## a-InGaZnO4, O atom (bonded to 2 Ga and 1 Zn; 3.42 Å from the defect) at an O vacancy holding one H (charge +1; as H on metal; the missing O was bonded to 1 Ga and 2 Zn; nearest metals Zn at 1.9 Å, Zn at 2.1 Å, Ga at 2.1 Å, Zn at 2.8 Å and In at 3.3 Å)
LAK on r2SCAN geometries results
remark: such values missed their lab check; a learned potential made the glass; includes a lasting rearrangement of the glass
quadrupole coupling C_Q of ¹⁷O: 4.58 MHz

## the gas-phase ion-pair formation e⁻ + SeOF → SeF⁺ + O⁻ + e⁻
PBE0-D3(BJ)//ωB97X-D3(BJ) results
remark: not checked against measurements
thermochemical threshold energy at 0 K: 12.75 eV

## amorphous SiO2 dried to 1.4 free OH per nm², with strained Si atoms exposed, reaction O-H* + HfCl4 → O-HfCl3* + HCl at a full inhibitor layer of butanethiol (bound by BuSH → C4H9S* + H*; 0.7 per nm²), surface cell area 1.45 nm², p = 10 Pa
transition-state theory on ωB97M-V//r2SCAN+rVV10 results
remark: not checked against measurements; one patch of a glass that a learned potential made; the slab has a lower form; with estimated vibrations
Arrhenius activation energy of the reaction from the adsorbed state (250 °C): 0.92 eV
log10 of the rate constant of the reaction from the adsorbed state in s⁻¹ (250 °C): 4.3
log10 of the reverse rate constant in s⁻¹ (250 °C): 10.8
log10 of the reaction probability per collision (250 °C): -2.1

## subsurface interstitial F in stepped Mo(321), weakest-bound of 3 F_ads per cell (5.4 nm⁻²) taken to its lowest-energy site with depth between 2.15 and 4.3 Å, the rest remaining F_ads
r2SCAN+rVV10 on rescaled rev-vdW-DF2 geometries results
remark: the same calculation in rev-vdW-DF2 missed its lab check on pure metals
energy relative to F on the surface: 6.08 eV

## amorphous Si3N4, surface groups: 4.3 NH2/nm² + 4.3 NH/nm², RuO4 adsorbed on a full inhibitor layer of 1,2,4-triazole (bound by triazole + NH2* → C2H2N3* + NH3; 3.4 per nm²), surface cell area 1.16 nm², p = 10 Pa
transition-state theory on r2SCAN+rVV10 results
remark: not checked against measurements; one patch of a glass that a learned potential made; the slab has a lower form; with estimated vibrations
log10 of the equilibrium fractional coverage by the intact molecule, ignoring reactions (250 °C): -5.7

## the reaction cyclo[C(CHCH3)CHCHCHCH]* + O* → cyclo[C(CHCH2)CHCHCHCH]* + OH* on Ru(0001)
r2SCAN+rVV10//rev-vdW-DF2 results
remark: not checked against measurements
reaction energy (each species adsorbed separately): 0.29 eV

## chlorine-passivated Si(100)-2×1 surface with a single Cl on every dimer atom, surface Si atom (bonded to Cl and Si, and to 2 F of the adsorbate; 0.1 Å above the adsorbate-free surface's top heavy atom) beside reacted ClF3 (split into Cl (on Si) and 3 × F (on Si)), surface coverage 0.85 nm⁻²
r2SCAN ΔSCF on r2SCAN+rVV10 geometries results
remark: other products may be lower
core-level Si 2p3/2 binding energy (from the vacuum level of the adsorbate-free surface, calibrated to one measured line): 108.19 eV
core-level Si 2p3/2 binding-energy shift (relative to the substrate's own line): 3.26 eV
initial-state part of the Si 2p3/2 shift (relative to the substrate's own line): 1.71 eV
final-state (screening) part of the Si 2p3/2 shift (relative to the substrate's own line): 1.55 eV

## bare m-HfO2(-111) with adsorbed Cl2, molecularly adsorbed at 0.76 per nm²
r2SCAN+rVV10 results
remark: at best metastable, as a reacted form is lower in r2SCAN+rVV10
shortest bond from adsorbate Cl to surface Hf: 2.65 Å
largest change in Cl-Cl bond length on adsorption: 0.075 Å

## TiN (Fm-3m), randomly placed H atoms on N sites, 2.9 per 100 lattice sites, or 6% of the N sites
r2SCAN on PBEsol geometries results
rough share of the projected density of states at the Fermi level (on Ti): 90 %
rough share of the projected density of states at the Fermi level (on N): 10 %
rough share of the projected density of states at the Fermi level (on H): 0.0 %

## bare Cu(111) surface, Cl atom (bonded to 3 Cu of the surface; one of 2 alike) of reacted SO2Cl2 (split into O2S (on Cu) and 2 × Cl (on Cu)), surface coverage 1.14 nm⁻²
PBEsol ΔSCF on r2SCAN+rVV10 geometries results
remark: not checked against measurements; other products may be lower
core-level Cl 2p3/2 binding-energy shift (relative to Cl bonded to S in gaseous SO2Cl2, after adding the adsorbate-free surface's work function): -3.93 eV

## H-terminated 4H-SiC(0001) (one H per surface Si atom), reaction Si-H* + MoO2Cl2 → Si-(MoO2Cl2·H)*, surface cell area 0.98 nm², p = 10 Pa
transition-state theory on r2SCAN+rVV10 results
remark: this method missed its lab check on sticking probabilities; on the hexagonally stacked one of this polytype's two terraces
Arrhenius activation energy of the reaction from the adsorbed state (250 °C): 1.08 eV
log10 of the prefactor of the reaction from the adsorbed state in s⁻¹ (250 °C): 11.6
log10 of the rate constant of the reaction from the adsorbed state in s⁻¹ (250 °C): 1.2
log10 of the reverse rate constant in s⁻¹ (250 °C): -2.4
log10 of the forward rate per site in s⁻¹, ignoring the reverse reaction (250 °C): -9.1

## H_i point defect near the interface of a-HfO2 on a-SiO2, d = 2.3 Å from interface 2 into a-SiO2, bonding: 1 O (q = +1), 1 Si (q = -1)
hybrid DFT (HSE06) results
remark: one site in one model; a metastable level; includes a wider rearrangement of the stack; the H stays a proton, with its electrons on the stack's own atoms; not converged with the cell's size; this method missed its lab check
transition level above valence band of amorphous HfO2 (0/-1): 2.36 eV
transition level below conduction band of amorphous HfO2 (0/-1): 3.20 eV
transition level above valence band of amorphous SiO2 (0/-1): 2.85 eV
transition level below conduction band of amorphous SiO2 (0/-1): 4.62 eV

## dissociation of adsorbed CH3NH into adsorbed CH2NH and H on the Ni/Si-terminated NiSi(111) surface
harmonic transition-state theory on r2SCAN+rVV10//rev-vdW-DF2 results
remark: the same calculation in rev-vdW-DF2 missed its lab check on barriers; the barrier may be too low, as DFT didn't follow the whole path
log10 of the forward rate constant in s⁻¹ (200 °C): 2.5
log10 of the forward rate constant in s⁻¹ (300 °C): 4.1
log10 of the forward rate constant in s⁻¹ (400 °C): 5.2
log10 of the backward rate constant in s⁻¹ (300 °C, per site at unit coverages): 0.0

## amorphous In-Ga-Zn oxide (In:Ga:Zn = 4:2:3), Zn atom (neighbours O at 1.84, 1.91, 2.02 and 2.18 Å; nearest metal In at 2.98 Å; 3.22 Å from the defect) at interstitial H (charge +1; as a hydroxyl; nearest metals In at 2.7 Å, Ga at 2.7 Å, In at 2.8 Å, In at 2.8 Å and Ga at 3.2 Å)
DFT (r2SCAN) results
remark: such values missed their lab check; a learned potential made the glass
quadrupole coupling C_Q of ⁶⁷Zn: -33.3 MHz
field-gradient asymmetry η: 0.58

## slab model of the monoclinic Hf0.5Zr0.5O2 (001) surface (P21/c, free-standing, 7 cation layers), Hf and Zr ordered on alternating planes, unpassivated
r2SCAN+rVV10 results
remark: not checked against measurements; the k-mesh can miss a band edge
electron affinity (from the bulk band edge, face with the higher vacuum level): 3.41 eV
electron affinity (from the bulk band edge, face with the lower vacuum level): 3.29 eV

## gas-phase ion-pair dissociation e⁻ + SnBrI2 → SnBrI⁺ + I⁻ + e⁻
ωB97M-V//ωB97X-D3(BJ) results
remark: not checked against measurements
thermochemical threshold energy at 0 K: 6.99 eV

## the gas-phase ion-pair formation e⁻ + SiCl2(NH3) → SiCl2⁻ + NH3⁺ + e⁻
B2GP-PLYP-D3(BJ)//ωB97X-D3(BJ) results
remark: not checked against measurements
thermochemical threshold energy at 0 K: 9.74 eV

## reaction TiCl(NH3)⁺(g) → Ti(NH3)(g) + Cl⁺(g)
ωB97M-V//ωB97X-D3(BJ) results
remark: not checked against measurements
dissociation energy at 0 K: 11.99 eV

## gas-phase ligand exchange MoH2Cp2 + SiH3N(CH3)2 → MoH(N(CH3)2)Cp2 + SiH4
PW6B95-D3(BJ)//ωB97X-D3(BJ) results
remark: not checked against measurements; part of the path wasn't followed, so the barrier may be higher
activation enthalpy at 298 K (from separated reactants, singlet path): 216.5 kJ/mol

## V_O defect in amorphous In-Ga-Zn oxide, In/Ga/Zn = 2/1/1, model 5 (171 atoms/cell)
DD-PBE0 results
remark: a learned potential made the glass; not checked against measurements; corrected for the glass's own relaxation
transition level below conduction band (+2/0, between each charge's most stable site): 0.42 eV

## Nb (Im-3m, #229), freestanding NW (wire axis ∥ [110], D = 1.09 nm), 24 atoms in one repeat length
RPBE on rescaled r2SCAN geometries results
remark: not checked against measurements
excess energy over the bulk crystal (0 K): 0.907 eV/atom
excess energy per nominal surface area (0 K): 2.14 J/m²

## polar orthorhombic (space group No. 29) HfO2 co-substituted with Gd (12.5% of cation sites) and Ge (6.25% of cation sites) plus compensating O-site vacancies (3.12% of O sites), 0 GPa, Hf26Gd4Ge2O62 quasirandom supercell, single configuration, single domain, 1-axis on the long axis, 3-axis on the polarization vector as defined from cubic fluorite
DFT (r2SCAN) results
remark: not checked against measurements
elastic constant C11: 320 GPa
elastic constant C22: 361 GPa
elastic constant C33: 362 GPa
elastic constant C23: 123 GPa
elastic constant C13: 103 GPa
elastic constant C12: 130 GPa

## 4H-SiC (P63mc) with Sn on 6.25% of the C sites (3.0×10²¹ cm⁻³), periodic array of neutral dopants, site beside 4 Si (hexagonal), at the undoped r2SCAN lattice, site symmetry 3m, no spin-orbit coupling
LAK on r2SCAN geometries results
remark: not checked against measurements; another form is close in energy, and other methods may prefer it; the doped cell is a semimetal; the conduction band edge is ill-defined
shift on doping of the lowest level into which the conduction band edge splits: -3.092 eV
spectral weight of the lowest level into which the conduction band edge splits: 9 %
shift on doping of the second-lowest level into which the conduction band edge splits: -0.268 eV
spectral weight of the second-lowest level into which the conduction band edge splits: 35 %
shift on doping of the third-lowest level into which the conduction band edge splits: 0.420 eV
spectral weight of the third-lowest level into which the conduction band edge splits: 43 %

## amorphous Al2O3 with a surface OH density of 7.2 nm⁻², Cl atom (bonded to Zr, and to Al of the surface) of intact adsorbed ZrCl4, surface coverage 0.90 nm⁻²
r2SCAN ΔSCF on r2SCAN+rVV10 geometries results
remark: not checked against measurements; one small patch, and a learned potential made the glass; the surface is metastable, as it has a lower form; a bond of the surface opens
core-level Cl 2p3/2 binding-energy shift (relative to Cl bonded to Zr in gaseous ZrCl4): -2.35 eV
initial-state part of the Cl 2p3/2 shift (relative to Cl bonded to Zr in gaseous ZrCl4): -1.60 eV
final-state (screening) part of the Cl 2p3/2 shift (relative to Cl bonded to Zr in gaseous ZrCl4): -0.75 eV

## amorphous In-Ga oxide (In:Ga = 1:2), O atom (bonded to 2 In and 1 Ga at 2.02 to 2.07 Å), defect-free, quenched sample 1
HSE06 on r2SCAN geometries results
remark: such values missed their lab check; a learned potential made the glass
quadrupole coupling C_Q of ¹⁷O: 5.63 MHz

## gaseous RuCl2(CO)⁺, quartet, cation of: carbonyldichlororuthenium
B2GP-PLYP-D3(BJ)//ωB97X-D3(BJ) results
remark: a ground state's spin is unsure
electronic energy of the doublet relative to the quartet: 0.05 eV

## fragmentation of adsorbed SiI3CH3 into CH3 and SiI3 adspecies on Si-terminated TiSi2(111), Strukturbericht C54
RPBE//rev-vdW-DF2 results
remark: only an estimate, as no saddle converged; the reactant is unbound in this method, so this means little
activation barrier from the adsorbed reactant: 1.40 eV

## AlTiN2 (I41/amd, #141), migration of the Co interstitial, ordered phase of the alloy
RPBE on r2SCAN geometries results
remark: not checked against measurements
migration barrier (along [100]): 1.12 eV
migration barrier (in all three dimensions): 1.35 eV
solution energy at the highest saddle (against bulk Co): 6.90 eV